DFT results

We ran LAK on Be2SrP2(100) surface in I4/mmm, No. 139 (d_slab = 9.1 Å) and found that its ionization potential (IP) is 4.14 eV.

When ordered PbS0.25Se0.75 in P21/m, No. 11 is calculated with TASK (remark: doubtful), the hole effective mass (harmonic mean over directions) is 0.173 m₀.

When c-BN is calculated with TPSS, the computed width of the largest electronic gap close to EF is 4.596 eV and the computed HOMO-LUMO energy gap ΔEHL is 4.596 eV. Experiment gives BN (F-43m) a band gap of 6.4 eV (zincblende, 300 K, indirect).

When O_F (site 2 of 2) in MnAg2F6 in C2/m, No. 12 (16.7% O substitution) is calculated with HSE06 hybrid DFT, the computed HOMO-LUMO energy gap ΔEHL is 0.993 eV, the total spin magnetic moment of the cell is 2 μB and the maximum local spin moment is 2.841 μB.

When Ga5IrZr3 in P-62m, No. 189 is calculated with HISS, the average DOS within approximately ±0.2 eV of the Fermi level is 0.271 states/eV per atom.

When RuW2Ta3(110) surface in P4/mmm, No. 123 (d_slab = 9.0 Å) is calculated with HSEsol, the work function φ is 4.83 eV.

We ran HSE06 hybrid DFT on Cd3ZnSSe2Te in Amm2, No. 38 and found that its computed energy gap is 0.91 eV.

When the (110) surface of post-perovskite MgGeO3 in Cmcm (10.8 Å film) is calculated with HSE06 hybrid DFT, the conduction band minimum below the vacuum level is 3.38 eV.

We ran r2SCAN meta-GGA on neutral v_P in NaRb2P in P63/mmc, No. 194 (32-atom supercell) and found that its total spin magnetic moment of the cell is 1 μB and its maximum local spin moment is 0.028 μB.

We ran HSE06 hybrid DFT on a neutral In-on-Rb antisite in RbIn4 in I4/mmm (25-atom cell, In-rich) (remark: doubtful: it includes the strain energy of another functional's geometry) and found that its formation energy is 0.43 eV.

When GaZn2LaGe(010) surface in Imm2, No. 44 (d_slab = 4.3 Å) is calculated with r2SCAN meta-GGA, the surface energy γ is 1.04 J m-2.

When Ag3FeF7 in Cm, No. 8 is calculated with HISS, the maximum local spin moment is 4.299 μB.

We ran r2SCAN meta-GGA on In2PdIrBa in Cmme, No. 67 and found that its lattice constant a is 6.701 Å, its unit cell dimension b is 6.703 Å and its c lattice constant is 10.74 Å.

We ran AM05 on Mn substituting for Cr (next to 5 Cr and 7 Rh) in Cr3Rh4 in C2/m (16.7% Mn) (remark: doubtful) and found that its average DOS within approximately ±0.4 eV of the Fermi level is 1.204 states/eV per atom, its spin polarization near EF is -2.09 %, its total spin magnetic moment of the cell is 0.931 μB and its maximum local spin moment is 2.114 μB.

We ran GAM on AlCu2Ag(110) surface in P4mm, No. 99 (d_slab = 10.9 Å) and found that its average DOS within approximately ±0.2 eV of the Fermi level is 0.352 states/eV per atom.

We ran DFT (PBEsol) on neutral La_Ac in LaAcCs2S4 in P2/m, No. 10 (32-atom cell, chemical potentials of the pure elements) and found that its formation energy is -0.06 eV.

We ran DFT-LDA on the (100) surface of Fe4Co3 in I4/mmm (7.0 Å film) and found that its net magnetic moment μ is 2.34 μB per atom.

When Al5AuRu4 in P4/mmm, No. 123 is calculated with DFT-LDA (remark: doubtful: it includes the strain energy of another functional's geometry), the E_f is -0.62 eV per atom.

When CuNi5 in P-6m2, No. 187 is calculated with DFT (PBEsol), the computed energy gap is 0.00 eV.

We ran DFT-LDA on InTa2Se2S2 in Imm2, No. 44 and found that its computed energy gap is 0.00 eV.

When the (110) surface of Mg5AgIn4 in P4/mmm (6.9 Å film) is calculated with HSE06 hybrid DFT, the computed energy gap is 0.00 eV.

When Sb_Ga in GaAs (12.5% Sb substitution) is calculated with r2SCAN meta-GGA, the lattice constant a is 5.785 Å, the average distance from the dopant site to its 4 nearest neighbors is 2.706 Å and the ΔV/V (per-atom volumes) is 6.375 %.

We ran SCAN+rVV10 on a neutral Sb-on-Ga antisite (site 1 of 2) in GaAlSb2 in C222 (24-atom cell) and found that its computed HOMO-LUMO energy gap ΔEHL is 0.000 eV.

When RbCsH2Br2Cl2 in C2, No. 5 is calculated with r2SCAN meta-GGA, the arithmetic mean of the Voigt and Reuss shear moduli is 5.35 GPa, the modulus of elasticity (Hill average) is 13.97 GPa, the energy of mixing ΔE_mix (reference states: CsRbH2Cl4 and CsRbH2Br4, both in space group I422) is -5.139 meV/atom, the Voigt-Reuss-Hill Poisson ratio ν_VRH is 0.306, the longitudinal acoustic velocity (polycrystalline average) is 2.515 km/s and the polycrystalline transverse sound velocity is 1.330 km/s.